Calculations on CH$_{3}$C(CH$_{3}$)OH on Ir(111) with rev-vdW-DF2 yield a shortest bond from adsorbate C to surface Ir of 2.13 Å, a shortest bond from adsorbate O to surface Ir of 2.22 Å, a C-C bond length within the adsorbate of 1.52 Å and a C-O bond length within the adsorbate of 1.51 Å.